DFT results

amorphous SiO2 with 4.1 OH per nm², reaction [C5H13O2Si]* + Ru(dmbd)(CO)3 → [C5H13O2Si]Ru(dmbd)(CO)2* + CO (Ru(dmbd)(CO)3 = tricarbonyl(2,3-dimethylbutadiene)ruthenium) at a full inhibitor layer of trimethoxy(propyl)silane (bound by Si(nPr)(OMe)3 + H* → SiC5H13O2* + CH4O; 2.8 per nm²), less one molecule per cell,, 1.45 nm² cell, gas at 10 Pa / transition-state theory on ωB97M-V//r2SCAN+rVV10 (remark: not checked against measurements; an unconfirmed saddle; one patch of a glass that a learned potential made; the slab has a lower form; with estimated vibrations) / log10 of the net rate per site in s⁻¹, ignoring competing reactions (150 °C) -17.0 / log10 of the net rate per site in s⁻¹, ignoring competing reactions (250 °C) -14.5 / log10 of the net rate per site in s⁻¹, ignoring competing reactions (350 °C) -12.7
clean copper (111) surface, reaction HfCl4 → HfCl3* + Cl* at a full inhibitor layer of benzotriazole (bound by benzotriazole → C6H4N3* + ½ H2; 4.7 per nm²), in-plane cell area 1.48 nm², pressure of the gas 10 Pa / transition-state theory on r2SCAN+rVV10 (remark: not checked against measurements; from a constrained structure, not a true saddle; the product can fall back, so it assumes a further step that takes 1 s; with estimated vibrations) / log10 of the net rate per site in s⁻¹, ignoring competing reactions (150 °C) -34.8 / log10 of the net rate per site in s⁻¹, ignoring competing reactions (250 °C) -30.5 / log10 of the net rate per site in s⁻¹, ignoring competing reactions (350 °C) -27.5
O-MoOCl₃*-bearing amorphous Al₂O₃ surface with 7.2 OH per nm², made by O-H* + MoOCl₄ → O-MoOCl₃* + HCl, reaction MoOCl3* + H2 → MoHOCl2* + HCl, in-plane cell area 1.11 nm², pressure of the gas 10 Pa / transition-state theory on rev-vdW-DF2//r2SCAN+rVV10 (remark: not checked against measurements; one patch of a glass that a learned potential made; the slab has a lower form) / log10 of the net rate per site in s⁻¹, ignoring competing reactions (150 °C) -8.9 / log10 of the net rate per site in s⁻¹, ignoring competing reactions (250 °C) -6.8 / log10 of the net rate per site in s⁻¹, ignoring competing reactions (350 °C) -5.3 / log10 of the net rate per site in s⁻¹, ignoring competing reactions (450 °C) -4.2
a-Si₃N₄ slab terminated by NH₂ (4.3 nm⁻²) and NH (4.3 nm⁻²), reaction WCl5 → WCl5* (in which the surface's Si-N bond parts), in-plane cell area 1.16 nm², pressure of the gas 10 Pa / transition-state theory on optB88-vdW//r2SCAN+rVV10 (remark: r2SCAN+rVV10 missed its lab check on sticking probabilities; includes a surface proton's move; its edge-sharing tetrahedra may be unusually reactive; one patch of a glass that a learned potential made; the product can fall back, so it assumes a further step that takes 1 s; the slab has a lower form; with estimated vibrations) / log10 of the net rate per site in s⁻¹, ignoring competing reactions (150 °C) -6.2 / log10 of the net rate per site in s⁻¹, ignoring competing reactions (250 °C) -5.1 / log10 of the net rate per site in s⁻¹, ignoring competing reactions (350 °C) -4.3 / log10 of the net rate per site in s⁻¹, ignoring competing reactions (450 °C) -3.9
amorphous HfO₂ with 6.7 OH per 100 Å² of surface, reaction O-H* + Hf(MeCp)2Me2 → O-Hf(MeCp)Me2* + MeCpH (Hf(MeCp)2Me2 = dimethylbis(methylcyclopentadienyl)hafnium) at a full inhibitor layer of aniline (bound by aniline + OH* → C6H6N* + H2O; 4.2 per nm²), less one molecule per cell,, in-plane cell area 1.19 nm², pressure of the gas 10 Pa / transition-state theory on r2SCAN+rVV10 (remark: not checked against measurements; a surface atom is drawn up, over an unknown barrier; an unconfirmed saddle; one patch of a glass that a learned potential made; with estimated vibrations) / log10 of the net rate per site in s⁻¹, ignoring competing reactions (150 °C) -29.7 / log10 of the net rate per site in s⁻¹, ignoring competing reactions (250 °C) -24.5 / log10 of the net rate per site in s⁻¹, ignoring competing reactions (350 °C) -21.0
clean TiN(100), reaction [C6H5N]H* + MoF6 → [C6H5N]MoF5* + HF at a full inhibitor layer of aniline (bound by aniline → C6H6N* + ½ H2; 4.5 per nm²), less one molecule per cell,, in-plane cell area 1.78 nm², pressure of the gas 10 Pa / transition-state theory on rev-vdW-DF2//r2SCAN+rVV10 (remark: not checked against measurements; from a constrained structure, not a true saddle; the adsorbed precursor is ionized, so this holds only at about one per cell; the top may be a constrained point on the way into the layer; with estimated vibrations) / log10 of the net rate per site in s⁻¹, ignoring competing reactions (250 °C) 4.2 / log10 of the net rate per site in s⁻¹, ignoring competing reactions (400 °C) 4.1 / log10 of the net rate per site in s⁻¹, ignoring competing reactions (550 °C) 4.0
clean ruthenium (0001) surface, reaction [C6H15O3Si]* + Hf(OtBu)4 → OtBu* + [C6H15O3Si]Hf(OtBu)3* (Hf(OtBu)4 = tetrakis(tert-butoxo)hafnium) at a full inhibitor layer of trimethoxy(propyl)silane (bound by Si(nPr)(OMe)3 → SiC6H15O3* + ½ H2; 1.9 per nm²), in-plane cell area 1.57 nm², pressure of the gas 10 Pa / transition-state theory on r2SCAN+rVV10 (remark: not checked against measurements; a structure isn't fully relaxed; from a constrained structure, not a true saddle; the final products' energy is unknown; with estimated vibrations) / log10 of the net rate per site in s⁻¹, ignoring competing reactions (150 °C) -30.4 / log10 of the net rate per site in s⁻¹, ignoring competing reactions (250 °C) -25.6 / log10 of the net rate per site in s⁻¹, ignoring competing reactions (350 °C) -22.3
bare Mo(110), reaction [C5H14NSi]* + Mo(NMe2)4 → NMe2* + [C5H14NSi]Mo(NMe2)3* (Mo(NMe2)4 = tetrakis(dimethylamido)molybdenum) at a full inhibitor layer of (dimethylamino)trimethylsilane (bound by SiMe3(NMe2) → SiC5H14N* + ½ H2; 2.0 per nm²), 1.54 nm² cell, gas at 10 Pa / transition-state theory on optB88-vdW//r2SCAN+rVV10 (remark: not checked against measurements; an unconfirmed saddle; the product can fall back, so it assumes a further step that takes 1 s; with estimated vibrations) / log10 of the net rate per site in s⁻¹, ignoring competing reactions (150 °C) -20.5 / log10 of the net rate per site in s⁻¹, ignoring competing reactions (250 °C) -19.8 / log10 of the net rate per site in s⁻¹, ignoring competing reactions (350 °C) -19.3
bare W(110), reaction Mo(NtBu)2(NMe2)2 → Mo(NtBu)(NMe2)2* + NtBu* (Mo(NtBu)2(NMe2)2 = bis(tert-butylimido)bis(dimethylamido)molybdenum) at a full inhibitor layer of (dimethylamino)trimethylsilane (bound by SiMe3(NMe2) → SiC5H14N* + ½ H2; 2.0 per nm²), 1.48 nm² cell, gas at 10 Pa / transition-state theory on optB88-vdW//r2SCAN+rVV10 (remark: not checked against measurements; from a constrained structure, not a true saddle; its electronic state is in doubt; the final products' energy is unknown; the inhibitors move aside, over an unknown barrier; with estimated vibrations) / log10 of the net rate per site in s⁻¹, ignoring competing reactions (150 °C) -64.9 / log10 of the net rate per site in s⁻¹, ignoring competing reactions (250 °C) -53.7 / log10 of the net rate per site in s⁻¹, ignoring competing reactions (350 °C) -46.2
amorphous Ta2O5 with 4.7 OH per nm², reaction O-H* + HfCl4 → O-HfCl3* + HCl at a full inhibitor layer of butanethiol (bound by BuSH + OH* → C4H9S* + H2O; 3.1 per nm²), less one molecule per cell,, 1.27 nm² cell, gas at 10 Pa / transition-state theory on rev-vdW-DF2//r2SCAN+rVV10 (remark: not checked against measurements; an unconfirmed saddle; one patch of a glass that a learned potential made; the separated products may be too high; the slab has a lower form; with estimated vibrations) / log10 of the net rate per site in s⁻¹, ignoring competing reactions (150 °C) 4.0 / log10 of the net rate per site in s⁻¹, ignoring competing reactions (250 °C) 4.1 / log10 of the net rate per site in s⁻¹, ignoring competing reactions (350 °C) 4.1